Calculated properties

Formula  Space group  Theory  Result
ordered Ga$_{0.5}$Al$_{0.5}$Bi  #40  MACE-MPA-0 (machine-learned potential)  G$_{H}$ 18.13 GPa; E$_{VRH}$ 48.09 GPa; highest phonon frequency at q = 0 for the cell used in the calculation 250.3 cm^-1; E − E(I$\bar{4}$2d ordering) 0.103 meV per atom; Poisson's ratio ν$_{H}$ in the Hill approximation 0.326; polycrystalline P-wave velocity 3.285 km s⁻¹
ZnPb$_{2}$S$_{2}$Se  #5  PET-OMAD-S (machine-learned potential)  G$_{H}$ 23.00 GPa; E$_{VRH}$ 59.38 GPa; Poisson's ratio ν$_{H}$ in the Hill approximation 0.291; polycrystalline P-wave velocity 3.311 km s⁻¹; transverse acoustic velocity v$_{T}$ in polycrystalline form 1.798 km s⁻¹; θ$_{D}$ from the mean sound velocity 206.4 K